Calculated properties

compound; symmetry; case; method; result
RbScTl2I6; R3; point defect Pb_Tl (site 1 of 2), substituted fraction x = 1/6; DSH; "calculated gap between filled and empty levels 2.175 eV; largest spin moment on one atom 0.824 μB"
Hg3Zn4Te7; P1; -; PBEsol; "calculated gap between filled and empty levels 0.183 eV; calculated widest gap near the Fermi level 0.398 eV"
rock-salt lead polonide; -; neutral point defect V_Pb, 32 atoms per supercell; PBEsol; calculated gap between filled and empty levels 0.000 eV
scheelite-type yttrium orthovanadate; -; point defect Fe_V, substituted fraction x = 1/4; PBEsol+SOC; calculated gap between filled and empty levels 0.284 eV